Simulation summary

Cd2SO [P-4m2]
functional: HSE
remark: doubtful: it includes the strain energy of another functional's geometry
mixing energy relative to CdS and CdO in the F-43m structure: 63.47 meV/atom